Crystal  Symmetry  System  Theory  Remark  Result
gaseous Se(tBu)2  -  name: bis(tert-butyl)selenium  B2GP-PLYP-D3(BJ)//ωB97X-D3(BJ)  -  vertical ionization potential 7.75 eV
amorphous Ga-Sn-O (Ga:Sn = 1:1)  -  -  DFT-r2SCAN  a learned potential made the glass; not checked against measurements  population of 5-fold Sn sites as a share of all Sn 21 %; population of 6-fold Sn sites as a share of all Sn 77 %; population of 7-fold Sn sites as a share of all Sn 2 %
clean GaAs(111)A-(2×2) surface  -  reaction Ga(C2H5)3(g) → Ga(C2H5)2* + C2H5* (dissociative adsorption; Ga(C2H5)2 goes to the As atom and C2H5 to the Ga atom) at two bonded surface atoms (bare Ga and bare As), surface cell area 1.66 nm²  rev-vdW-DF2//r2SCAN+rVV10  r2SCAN+rVV10 missed its lab check on barriers  activation barrier from the adsorbed state 0.16 eV; ETS − E(separated reactants) -0.59 eV; reverse activation barrier Ea(rev) 0.61 eV; overall activation energy, largest rise from any state to a later one 0.16 eV
As in place of one Ti atom 0.8 Å below the Si/Ti-terminated TiSi(210) surface  -  axes b < c < a, As relaxes off the site  RPBE on rescaled rev-vdW-DF2 geometries  the same calculation in rev-vdW-DF2 missed its lab check on pure metals  E_subst for As replacing Ti, with μ(As) = E(AsH3, gas) − (3/2)E(H2, gas) and μ(Ti) = E(solid Ti) per atom 1.94 eV; segregation energy relative to the equivalent site 5.1 Å below the surface (negative if this site is favored) -1.51 eV
monoclinic ZrO2  -  nearest-neighbor V_O–Nb_Zr pair, charge -2, spin 1/2, on the O site with 4 Zr at a mean 2.21 Å, about C1 symmetry, nucleus: O with 2 Zr at 2.02 to 2.04 Å and 1 Nb at 2.07 Å, 2.07 Å from the atom with the most spin  r2SCAN on HSE06 geometries  -  Voronoi spin population of the atom 0.043 electrons
gaseous AsH2(tBu)  -  name: (tert-butyl)arsine  binary-encounter-Bethe (BEB) theory on Hartree-Fock orbitals with an ωB97M-V threshold  this method missed its lab check  maximum of the total ionization cross section σ_ion(E) for electron collisions 15.2 Å²
amorphous In-Ga-O with In:Ga = 2:1  -  14 O atoms (those within 4 Å of the defect) at an O vacancy holding one H (charge +1; as H on metal; the missing O was bonded to 2 In and 1 Ga; nearest metals In at 1.9 Å, Ga at 2.0 Å, In at 2.5 Å, In at 3.4 Å and In at 3.4 Å)  DFT-r2SCAN  not checked against measurements; a learned potential made the glass; without the cell's charged background, about 0.2 eV higher per unit of positive charge  site-averaged initial-state O 1s CLBE shift relative to the same sites without the defect 0.15 eV
amorphous In-Zn-O with In:Zn = 2:1  -  In atom (bonded to 5 O at 2.07 to 2.23 Å) (the lower in coupling of 2 such), pristine structure from quench run 5  r2SCAN with semicore states  such values missed their lab check, which had only other elements; a learned potential made the glass  C_Q (e²qQ/h) of ¹¹⁵In -289 MHz
an adatom of Ni on free-standing monolayer 2H-WTe2  -  -  r2SCAN+rVV10  the same atoms are lower as another defect; not checked against measurements  binding energy of the free neutral atom to the sheet (positive if bound) 2.79 eV
amorphous indium gallium zinc oxide with an atomic ratio of In:Ga:Zn = 3:1:2  -  In atom (bonded to 6 O; 3.30 Å from the defect) at interstitial H (charge +1; as a hydroxyl; nearest metals Zn at 2.3 Å, Zn at 2.5 Å, Zn at 2.8 Å, Ga at 3.1 Å and Zn at 3.1 Å)  LAK on r2SCAN geometries  such values missed their lab check, which had only other elements; a learned potential made the glass; the sign means little, as η is near 1  C_Q (e²qQ/h) of ¹¹⁵In 62 MHz
SiO2-covered Si(110)  -  Si atom (bonded to 1 O at 1.66 Å and 3 Si at 2.35 to 2.39 Å; 5.2 Å from the defect's centre; 1.0 Å into the Si from the interface) at interstitial H (charge -1; 1.3 Å into the amorphous SiO2 from the interface) in a stack  r2SCAN ΔSCF on HSE06 geometries  atoms' shifts narrowly missed their lab check; one small model of the interface; the frozen core made Si's shifts 12% too large in test molecules  Si 2p BE shift (zero at the mean line inside defect-free Si) 0.60 eV
baddeleyite-type HfO2  -  nearest-neighbor O_i–Zr_Hf pair, charge -1, spin 1/2, about C1 symmetry, nucleus: Hf with 8 O at 2.06 to 2.31 Å, 2.1 Å from the atom with the most spin  DD-PBE0 on HSE06 geometries  this charge is never the stable one  Voronoi spin population of the atom -0.015 electrons
hexagonal VSi2  P6222  free-standing (0001) nanofilm (thickness 2.32 nm), 11-layer slab  DFT-r2SCAN  magnetic here, unlike the bulk, perhaps spuriously  largest atomic moment, m_max 1.39 μ_B; minimum local magnetic moment (negative if antiparallel to the largest) -0.02 μ_B; signed sum of atomic magnetic moments in the 33-atom cell 4.57 μ_B
aqueous etching of the Ge-O bond in a Ge(GeH3)(OH)2-OGeH3 cluster modelling native germanium oxide by anionic OH⁻  -  with 3 extra explicit water molecules and 1 M etchant, via an associative route  ωB97M-V/C-PCM//B3LYP-D4  this method missed its lab check; the change with temperature is unreliable  log10 of the per-bond transition state theory rate in s⁻¹ at 80 °C in 1 M etchant 8.4
reaction SiHCl3* → SiHCl2* + Cl* on Si-terminated MnP-type RhSi(011) (axes b < a < c) precovered with 10.1 F per nm²  -  1.58 nm² surface supercell  harmonic transition-state theory on RPBE//rev-vdW-DF2  the surface itself rearranges; the layer rearranges into a lower form than its reference; the layer has a lower arrangement that the search missed; counts from the reactant's rearranged layer; the top may be too high, as its layer is in a higher form than the reactant's; may include a further rebuilding of the surface; the reactant is unbound in this method, so this means little  log10 of the rate constant of the forward reaction in s⁻¹ at 200 °C -16.5; log10 of the rate constant of the forward reaction in s⁻¹ at 300 °C -11.5; log10 of the rate constant of the forward reaction in s⁻¹ at 400 °C -8.1
bulk ZrF4  C2/c  etch reaction ZrF4(s) + 3 H2O(g) → ZrF(OH)3(g) + 3 HF(g)  HSE06-D3(BJ)//r2SCAN+rVV10  only r2SCAN+rVV10 has a lab check's verdict  ΔE_overall per atom removed 3.88 eV
gaseous HfCp2Cl2  -  name: dichlorobis(cyclopentadienyl)hafnium  binary-encounter-Bethe (BEB) theory on G0W0 levels//ωB97X-D3(BJ)  not checked against measurements  maximum of the total ionization cross section σ_ion(E) for electron collisions 35.3 Å²; incident electron energy at maximum ionization cross section 70 eV
cubic HfN  Fm-3m  I hopping between interstitial positions, I substituting for N and displacing it when at rest, top saddle along the 3D diffusion path, I bonded to 4 N and 4 Hf, host N/Hf shifted off ideal lattice positions  DFT-r2SCAN  rough, from a coarse k-mesh  relaxation volume 40.8 Å³
amorphous Ga-Zn-O with Ga:Zn = 1:2  -  Zn atom (bonded to 4 O; 3.40 Å from the defect) at interstitial H (charge -1; as H on metal; nearest metals Zn at 1.7 Å, Ga at 1.7 Å, Ga at 2.7 Å, Zn at 2.8 Å and Zn at 3.1 Å)  HSE06 on r2SCAN geometries  such values missed their lab check; a learned potential made the glass; usually not the lowest form at this charge  ⁶⁷Zn NQCC (C_Q) 22.2 MHz
a-In2O3  -  O atom (bonded to 3 In; 3.41 Å from the defect) at an O vacancy (charge +2; the missing O was bonded to 4 In; nearest metals In at 2.2 Å, In at 2.6 Å, In at 2.7 Å, In at 2.8 Å and In at 3.6 Å)  HSE06 on r2SCAN geometries  such values missed their lab check; a learned potential made the glass; includes a lasting rearrangement of the glass  C_Q (e²qQ/h) of ¹⁷O 6.09 MHz
interstitial O near the Al2O3/Ga-terminated GaAs(001) interface  -  8.1 Å into the GaAs from interface 2, the lower cation-terminated (001) face of GaAs against Al2O3, bonded to 1 As + 1 Ga at charge 0, bonded to 4 Ga at charge -2, Fermi level at the VBM of GaAs, against O2 molecules  DFT-r2SCAN  one site in one model; not checked against measurements  ΔHf (q = 0) -0.98 eV; ΔHf (q = -2) 0.86 eV
PtAl2  Fm-3m  O trapped at a vacancy of Pt  DFT-r2SCAN  not checked against measurements; the lowest interstitial has a host atom off its site, which may take a high barrier to reach; in the undisturbed crystal it would dissolve less, bind to vacancies more strongly and perhaps move faster  base-10 logarithm of the number of vacancies per host atom needed to bind half of the oxygen atoms at 100 °C -24.5; base-10 logarithm of the number of vacancies per host atom needed to bind half of the oxygen atoms at 400 °C -13.6; base-10 logarithm of the number of vacancies per host atom needed to bind half of the oxygen atoms at 800 °C -8.6
amorphous indium gallium zinc oxide with an atomic ratio of In:Ga:Zn = 3:2:1  -  O atom (bonded to 1 Ga and 2 Zn at 1.84 to 1.92 Å), pristine structure from quench run 4  LAK on r2SCAN geometries  such values missed their lab check; a learned potential made the glass  C_Q (e²qQ/h) of ¹⁷O 4.89 MHz
GeH2(OH)-SiH3 cluster model of SiGe at the second transition state of germanium–silicon bond scission by NH2O⁻ in aqueous medium  -  3 further explicit waters, etchant at 1 mol/L, associative path; at this point: Ge-Si breaks  ωB97M-V/SMD//B3LYP-D4  -  WBI of the Ge–Si bond to the leaving group 0.15; IAO atomic charge at the Ge centre 1.11 e; IAO charge on the leaving Si -0.28 e